DFT (PBE) gives a Ru(Co) center in B2 CoFe [Pm-3m] (25% Ru) a mean density of states in a window of roughly ±0.4 eV centred on EF of 0.760 states/eV per atom, a spin polarisation of the electronic states near the Fermi level of -34.46 %, a cell spin magnetic moment of 17.6 μ_B and a largest on-site spin moment of 2.841 μ_B.
DFT (PBEsol) predicts that hexagonal Fe2P (remark: doubtful) has a mean density of states in a window of roughly ±0.4 eV centred on EF of 1.011 states/eV per atom and a spin polarisation of the electronic states near the Fermi level of -37.39 %.
DFT-LDA predicts that a P(C) center (next to 3 Si and 1 Sn) in ordered Sn0.5Si1.5GeC [Pm] (12.5% P) has a mean density of states in a window of roughly ±0.4 eV centred on EF of 0.106 states/eV per atom.
DFT (PBE) gives Zr5AuSn3 [P63/mcm] a mean density of states in a window of roughly ±0.4 eV centred on EF of 0.773 states/eV per atom and a highest zone-center phonon frequency of the computed cell of 229.5 1/cm.
DFT (PBE) predicts that Pb3SiGe4 [P-43m] has a mean density of states in a window of roughly ±0.4 eV centred on EF of 0.180 states/eV per atom, a G_VRH of 22.77 GPa, a VRH-averaged elastic modulus E of 57.86 GPa, a highest zone-center phonon frequency of the computed cell of 308.0 1/cm and an E_mix (ref. SiGe and PbGe, both F-43m) of 47.68 meV atom⁻¹.
optB88-vdW gives Br substituting for Te in SnPtS2Te2 [P2/m] (25% Br) a mean density of states in a window of roughly ±0.4 eV centred on EF of 0.346 states/eV per atom.
r2SCAN meta-GGA gives a V(Cd)^{0} center in AgCd [Pm-3m] (32-atom cell) a mean density of states in a window of roughly ±0.4 eV centred on EF of 0.277 states/eV per atom.
DFT (PBE) gives a neutral Sb interstitial in NiAs-type PtSb [P63/mmc] (32-atom cell) a mean density of states in a window of roughly ±0.4 eV centred on EF of 0.503 states/eV per atom.
r2SCAN meta-GGA predicts that Pt3TeSSe4 [Cm] has a mean density of states in a window of roughly ±0.4 eV centred on EF of 0.203 states/eV per atom.
DFT (PBE) gives Pt2CdSn [P-6m2] a mean density of states in a window of roughly ±0.4 eV centred on EF of 0.351 states/eV per atom.
DFT (PBE) gives a V(Li)^{0} center (next to 4 Ag and 4 Li) in Li2AgSn [F-43m] (32-atom cell) a mean density of states in a window of roughly ±0.4 eV centred on EF of 0.294 states/eV per atom.
vdW-DF-C09 gives O substituting for N in TiMoN2 [P-3m1] (1 in 18) a mean density of states in a window of roughly ±0.4 eV centred on EF of 0.310 states/eV per atom.
r2SCAN meta-GGA predicts that a S(N) center (next to 2 Hf and 4 Ti) in ordered Hf1.5Ti0.5CN [P4mm] (1 in 8) has a mean density of states in a window of roughly ±0.4 eV centred on EF of 0.198 states/eV per atom.
DFT (PBEsol) predicts that ordered Hf0.75Ti0.25C [Cmmm] has a mean density of states in a window of roughly ±0.4 eV centred on EF of 0.153 states/eV per atom.
rSCAN gives a Hf(Ti) center in β-Ti3Au (4.17% Hf) a mean density of states in a window of roughly ±0.4 eV centred on EF of 1.012 states/eV per atom.
revPBE gives a Sn(Ti) center in Sr2TiTaO6 [P4/mmm] (1 in 4) a mean density of states in a window of roughly ±0.4 eV centred on EF of 0.218 states/eV per atom.